Computed values

* MnPt4Ag (space group P4/mmm, No. 123): r²SCAN calculated electronic band gap 0.00 eV
* HfNb5C4(001) slab (space group C2/m, No. 12): r²SCAN surface energy γ 2.75 J m⁻²
* CaLaHfB3N6 (space group P-1, No. 2): r2SCAN+rVV10 bulk modulus 133 GPa
* TaRu3(111) slab (space group Pm-3m, No. 221): r²SCAN work function φ 4.72 eV
* HfWO4 (space group P21, No. 4): r2SCAN+U enthalpy of formation -2.91 eV per atom
* Al5As4P (space group I-4m2): r2SCAN+rVV10 enthalpy of formation -0.36 eV per atom
* Mg2WSe4 (space group P2, No. 3): r2SCAN+rVV10 density 5.35 g/cm3, E_compound − E_competing phases 88 meV atom⁻¹, cohesion energy 4.28 eV per atom
* GeMo2N4 (space group Cmc21, No. 36): r²SCAN enthalpy of formation -0.38 eV per atom